Simulation summary

r2SCAN-D4//ωB97X-D3(BJ) run on the gas-phase dissociative electron attachment e⁻ + AlH(NH2) → AlH + NH2⁻ (remark: not checked against measurements) finished: thermochemical onset at 0 K = 2.73 eV
scalar-relativistic r2SCAN run on an isolated pair of neutral Be and Nb atoms, lowest electronic state found, head-on collision, by centre-of-mass energy (remark: not checked against measurements) finished: distance of closest approach at 1 eV = 1.728 angstrom, distance of closest approach at 3 eV = 1.564 angstrom, distance of closest approach at 10 eV = 1.267 angstrom, distance of closest approach at 30 eV = 1.019 angstrom, distance of closest approach at 100 eV = 0.766 angstrom, distance of closest approach at 300 eV = 0.544 angstrom
transition-state theory on optB88-vdW//r2SCAN+rVV10 run on clean Cu(111) surface, reaction [C5H4N]* + HfI4 → I* + [C5H4N]HfI3* at a full inhibitor layer of pyridine (bound by pyridine → C5H4N* + ½ H2; 4.7 per nm²), 1.48 nm² cell, gas at 10 Pa (remark: not checked against measurements; a higher saddle may lie on the way; from a constrained structure, not a true saddle; with estimated vibrations) finished: log10(k/s⁻¹) from the adsorbed state at 250 °C = -14.7
transition-state theory on optB88-vdW//r2SCAN+rVV10 run on bare W(110), reaction [C2H5O]* + Hf(OtBu)4 → OtBu* + [C2H5O]Hf(OtBu)3 (Hf(OtBu)4 = tetrakis(tert-butoxo)hafnium) at a full inhibitor layer of ethanol (bound by EtOH → C2H5O* + ½ H2; 6.7 per nm²), 1.48 nm² cell, gas at 10 Pa (remark: not checked against measurements; from a constrained structure, not a true saddle; with estimated vibrations) finished: log10(k/s⁻¹) from the adsorbed state at 250 °C = -39.6
DD-PBE0 run on substitutional chlorine impurity (Cl_O) in amorphous In-Ga-Zn-O of composition In:Ga:Zn = 2:1:1, at an O site originally bonded to Zn at 1.94 Å, In at 2.12 Å, In at 2.14 Å, In at 2.19 Å, Fermi level at the conduction band minimum, against ½Cl2 and ½O2 (remark: a learned potential made the glass; not checked against measurements; one site in one model; includes a lasting rearrangement of the glass) finished: E_f (q = +1) = 2.37 eV, E_f (q = -1) = 2.69 eV
harmonic transition-state theory on rev-vdW-DF2 run on dissociation of adsorbed CH3CHCH into CH2CHCH* and H* on Si-terminated CoSi2(111) (remark: this method missed its lab check on barriers) finished: log10 of the rate constant of the forward reaction in s⁻¹ at 200 °C = 1.5, log10 of the rate constant of the forward reaction in s⁻¹ at 300 °C = 3.5, log10 of the rate constant of the forward reaction in s⁻¹ at 400 °C = 5.0, lg(k_rev/s⁻¹) at 300 °C, site-normalised, unit coverages = 5.1
B2GP-PLYP-D3(BJ)//ωB97X-D3(BJ) run on gas-phase dissociation B(OMe) → B + OCH3 (remark: not checked against measurements) finished: BDE at 0 K = 6.22 eV
r2SCAN+rVV10 run on tetragonal (P42/nmc) ZrO2 with Y on 6.25% of the cation sites, Sc on 6.25% of the cation sites and compensating vacancies on 3.12% of the O sites, stress-free, one quasi-random Zr28Y2Sc2O62 cell finished: effective coordination number of O = 3.6, mean O bond length = 2.168 angstrom
harmonic transition-state theory on optB88-vdW//rev-vdW-DF2 run on CH2NH(ads) → CH2N(ads) + H(ads) on Si-terminated tetragonal WSi2(112) (remark: the same calculation in rev-vdW-DF2 missed its lab check on barriers) finished: log10 of the rate constant of the forward reaction in s⁻¹ at 200 °C = 1.3, log10 of the rate constant of the forward reaction in s⁻¹ at 300 °C = 3.3, log10 of the rate constant of the forward reaction in s⁻¹ at 400 °C = 4.7, lg(k_rev/s⁻¹) at 300 °C, site-normalised, unit coverages = -0.1, log10 of the reactive sticking coefficient at 300 °C = 0.0
r2SCAN-D4//ωB97X-D3(BJ) run on H⁺ fragment ion production via e⁻ + GeH3I → GeH2I + H⁺ + 2e⁻ in the gas phase (remark: not checked against measurements) finished: thermochemical onset at 0 K = 16.91 eV
PBEsol on rescaled r2SCAN geometries run on titanium silicide (TiSi) [No. 62], free-standing 0.56 nm diameter [010] nanowire, 6 atoms per repeat, as Ti3Si3 finished: electronic density of states at the Fermi energy, N(EF) = 0.911 states/(eV atom)
RPBE ΔSCF on r2SCAN+rVV10 geometries run on gaseous zirconium tetrafluoride (ZrF4), F atom (bonded to Zr; one of 4 alike), isolated molecule (remark: its lab check passed, but lacked some of these elements) finished: F 1s ionization potential (IP, relative to vacuum, aligned to one experimental line) = 692.26 eV, F 1s XPS chemical shift referenced to the F atom bonded to H in the free HF molecule = -2.05 eV
r2SCAN+rVV10 run on (2×1) Si(100) with one hydrogen atom chemisorbed on each atom of the surface dimers, etch step (*Si)2(*SiH)Si(CH3) + HF(g) → (*Si)2SiF(CH3) + *SiH2 (HF breaking the Si-Si dimer bond), 1.18 nm² cell (remark: not checked against measurements) finished: E_ads = E(surface + reactant) − E(surface) − E(reactant) = -0.20 eV, product energy relative to the separated reactants = -1.20 eV
PBEsol + Boltzmann transport with a constant relaxation time run on magnesium rhodium phosphide (Mg4Rh7P6) [No. 229], r2SCAN structure (remark: the same calculation in r2SCAN missed its lab check on Hall coefficients for a constant mean free path) finished: ordinary Hall coefficient for ωcτ ≪ 1 at 295 K (RH < 0 for electrons) = 10.9 ×10⁻¹⁰ m³/C
r2SCAN+rVV10 + SOC run on substitutional W at the Se site in a freestanding 2H-WSe2 monolayer under a compressive biaxial strain of 2% (remark: the same atoms are lower as another defect; such values missed their lab check) finished: donor level (+/0) above Ev = 0.43 eV, donor ionization energy (+/0) = 0.99 eV, vacuum-referenced (+1/0) charge transition level = -4.59 eV, acceptor ionization energy (0/-) = 1.29 eV, acceptor level (0/-) below Ec = 0.13 eV, vacuum-referenced (0/-1) charge transition level = -3.73 eV
HSE run on α-quartz SiO2, oxygen–silicon divacancy (V_O–V_Si), charge -1, spin 1/2, about C1 symmetry, nucleus: O with 1 Si at 1.60 Å, 2.43 Å from the atom with the most spin finished: a_iso(¹⁷O) = -79.2 MHz, ¹⁷O anisotropic hfi parameter (A∥ − a)/2 = -72.7 MHz, quadrupolar coupling constant χ of oxygen-17 = -7.49 MHz, η_EFG = 0.61, Voronoi spin population of the atom = 0.471 electrons, site-projected net spin of s character (PAW sphere) = 0.013 electrons